Simulation summary

## the gas-phase dissociative ionization e⁻ + Mo(CO)(NH3) → Mo(CO) + NH3⁺ + 2 e⁻
PBE0-D3(BJ)//ωB97X-D3(BJ) results
remark: not checked against measurements
thermochemical threshold at 0 K: 11.18 eV

## gas-phase dissociative electron attachment e⁻ + W(NtBu)(NMe2)2 → W(NtBu)(NMe2)⁻ + NMe2
PBE0-D3(BJ)//ωB97X-D3(BJ) results
remark: not checked against measurements; a ground state's spin is unsure
thermochemical threshold at 0 K: 2.98 eV

## electron-impact fragmentation of S3 gas into the cation S2⁺ and the atomic anion S⁻, parent molecule: trisulfur
CCSD(T)//ωB97X-D3(BJ) results
remark: not checked against measurements; spin-contaminated
thermochemical threshold at 0 K: 9.78 eV

## gas-phase dissociative ionization e⁻ + Cr(acac)3 → Cr(acac)2 + acac⁺ (rearranged) + 2 e⁻, acac: acetylacetonato
B2GP-PLYP-D3(BJ)//ωB97X-D3(BJ) results
remark: not checked against measurements
thermochemical threshold at 0 K: 11.70 eV

## gas-phase ion-pair formation e⁻ + Sn(nBu)Cl3 → SnCl3⁻ + nBu⁺ (rearranged) + e⁻
r2SCAN-D4//ωB97X-D3(BJ) results
remark: not checked against measurements
thermochemical threshold at 0 K: 5.66 eV

## the gas-phase ion-pair formation e⁻ + Rh(MeCp)(CO) → Rh(CO)⁺ + MeCp⁻ + e⁻
r2SCAN-D4//ωB97X-D3(BJ) results
remark: not checked against measurements; a ground state's spin is unsure
thermochemical threshold at 0 K: 9.47 eV

## gas-phase dissociative electron attachment e⁻ + Mg(OEt)2 → Mg(OEt)⁻ + OEt
PBE0-D3(BJ)//ωB97X-D3(BJ) results
remark: not checked against measurements; a structure keeps a stray imaginary mode
thermochemical threshold at 0 K: 2.53 eV

## electron-attachment-induced cleavage of vapor-phase TaCl(OH) into neutral Ta(OH) and the atomic chlorine anion
r2SCAN-D4//ωB97X-D3(BJ) results
remark: not checked against measurements; a ground state's spin is unsure
thermochemical threshold at 0 K: 1.98 eV

## electron-attachment-induced cleavage of vapor-phase GaOCl into neutral GaCl and the atomic oxygen anion
B2GP-PLYP-D3(BJ)//ωB97X-D3(BJ) results
remark: not checked against measurements
thermochemical threshold at 0 K: 1.77 eV

## electron-induced loss of a singly charged hydrogen cation from gas-phase SbH2 leaving neutral SbH and 2 free electrons
CCSD(T)//ωB97X-D3(BJ) results
remark: not checked against measurements
thermochemical threshold at 0 K: 16.17 eV

## gas-phase dissociative ionization e⁻ + NiH(dmap) → Ni(dmap) + H⁺ + 2 e⁻, dmap: 1-dimethylamino-2-propoxo
B2GP-PLYP-D3(BJ)//ωB97X-D3(BJ) results
remark: not checked against measurements; spin-contaminated; an electronic state is unsure
thermochemical threshold at 0 K: 16.95 eV

## gas-phase dissociative ionization e⁻ + GeF4(NCMe) → GeF3(NCMe)⁺ + F + 2 e⁻, NCMe: acetonitrile
ωB97M-V//ωB97X-D3(BJ) results
remark: not checked against measurements
thermochemical threshold at 0 K: 11.98 eV

## the gas-phase dissociative ionization e⁻ + iPrNH2 → NHiPr + H⁺ + 2 e⁻, parent molecule: isopropylamine
r2SCAN-D4//ωB97X-D3(BJ) results
thermochemical threshold at 0 K: 17.63 eV

## the gas-phase dissociative ionization e⁻ + Ti(C5Me5)(OMe)2 → Ti(C5Me5)(OMe)⁺ + OCH3 + 2 e⁻
ωB97M-V//ωB97X-D3(BJ) results
remark: not checked against measurements
thermochemical threshold at 0 K: 9.93 eV

## dissociative electron capture by Ni(OAc)2 in the gas phase giving Ni(OAc) + OAc⁻
B2GP-PLYP-D3(BJ)//ωB97X-D3(BJ) results
remark: not checked against measurements; a ground state's spin is unsure
thermochemical threshold at 0 K: 0.59 eV

## the gas-phase ion-pair formation e⁻ + IrI2 → IrI⁺ + I⁻ + e⁻
ωB97M-V//ωB97X-D3(BJ) results
remark: not checked against measurements
thermochemical threshold at 0 K: 8.32 eV